formula, space group, system, method, remark, cleavage energy [J/m2]
Ge4SSe3, Cmc21, "sheet, 2 layers", rev-vdW-DF2, -, 0.48
MoSSe, "Pmma, orthorhombic", "nanosheet, thickness 1 layer", r²SCAN+D3(BJ), -, 0.44
tantalum diselenide (TaSe2), "P-6m2, hexagonal", "nanosheet, thickness 1 layer", r²SCAN+rVV10, -, 0.37
MgMn2O8, "P-3m1, trigonal", "nanosheet, 2-layer stack", PET-OMat-S+D3(BJ) (machine-learned potential), -, 0.21
Cl2F2La2Se, "R-3m, rhombohedral", "nanosheet, thickness 1 layer", r²SCAN+D3(BJ), -, 0.23
Pt3TeS5, Cm, "sheet, 2 layers", rVV10, -, 0.53
rhodium tribromide (RhBr3), "C2/m, monoclinic", "nanosheet, thickness 1 layer", rVV10, -, 0.31
Cl6MgMn2, "C2/m, monoclinic", "nanosheet, 2-layer stack", vdW-DF2, not the ground state, 0.21
SSb2Se2, "R3m, rhombohedral", "nanosheet, 3-layer stack", HSE06+D3, -, 0.25
CaSb2O4, C2/m, "sheet, 1 layer", rVV10, -, 0.39
GeRhTe3, "R-3, rhombohedral", "nanosheet, 3-layer stack", rVV10, -, 0.45
SnTe4Zr, "Cmc2_1, orthorhombic", "nanosheet, thickness 1 layer", rev-vdW-DF2, -, 0.36
UNI, P4/nmm, "sheet, 1 layer", rVV10, -, 0.37
Y2CI2, P-3m1, "sheet, 2 layers", rVV10, -, 0.35
IrNi3Se8, "P-3m1, trigonal", "nanosheet, thickness 1 layer", r²SCAN+D3(BJ), -, 0.68
Bi2In2Sb2Te9, "Cm, monoclinic", "nanosheet, thickness 1 layer", rVV10, -, 0.44
orthorhombic tin(II) selenide, "Pnma, orthorhombic", "nanosheet, 2-layer stack", r²SCAN+rVV10, -, 0.51
S3SeTaW, "Cm, monoclinic", "nanosheet, thickness 1 layer", r²SCAN+D3(BJ), -, 0.47
cadmium(II) bromide (CdBr2), "R-3m, rhombohedral", "nanosheet, 3-layer stack", r²SCAN+D3(BJ), -, 0.21
InGaSe2, Pmm2, "sheet, 2 layers", r²SCAN+D3(BJ), -, 0.26
H4NI, P4/nmm, "sheet, 1 layer", r²SCAN+D3(BJ), -, 0.30
Cl2HgO2Pb2, "C2/m, monoclinic", "nanosheet, thickness 1 layer", rev-vdW-DF2, -, 0.42
Hf4SSe9Ti, "Cm, monoclinic", "nanosheet, thickness 1 layer", r²SCAN+D3(BJ), "doubtful: differences from other cells or methods may come from unequal k-meshes, smearings or other settings", 0.36
Sb4Se3Te3, Cm, "sheet, 2 layers", r²SCAN+D3(BJ), -, 0.33